Simulation summary

| Compound | Space group | Case | Theory | Result |
|---|---|---|---|---|
| C40 CrSi2 | P6222 | -0.5% uniaxial strain along [0001] | DFT-PBEsol | lowest zone-centre optic mode frequency (negative when imaginary) 205.4 cm-1 |
| lutetium polonide | P63/mmc | - | PET-MAD-S 1.6 (machine-learned potential) | lowest zone-centre optic mode frequency (negative when imaginary) 70.37 cm-1 |
| CS14 | R-3m | - | DFT (LDA) | lowest zone-centre optic mode frequency (negative when imaginary) 46.27 cm-1 |
| Fe2CoNi | P4/mmm | - | SevenNet-0 (machine-learned potential) | lowest zone-centre optic mode frequency (negative when imaginary) 126.8 cm-1 |
| RuPtAl2 | P4/mmm | - | DFT (LDA) | lowest zone-centre optic mode frequency (negative when imaginary) 134.4 cm-1; reflectance (589 nm) 50.74 %; RI at 589 nm 3.249; extinction coefficient at 589 nm 2.886; RI at 193 nm 2.321; extinction coefficient at 193 nm 1.714 |
| Ba2LaSbO6 | P4/mmm | - | MACE-MPA-0 (machine-learned potential) | lowest zone-centre optic mode frequency (negative when imaginary) -145.3 cm-1 |
| In2PbMo2O8 | R-3m | - | MACE-MPA-0 (machine-learned potential) | lowest zone-centre optic mode frequency (negative when imaginary) -60.26 cm-1 |
| Pd5GeP | P4/mmm | - | DFT-PBEsol | lowest zone-centre optic mode frequency (negative when imaginary) 80.62 cm-1 |